With GGA-PBEsol, we obtain for Sr2RuO2S2 (space group Imm2, #44) ((001)-plane biaxial strain: -1%) an atomic volume of 17.5 A^3/atom.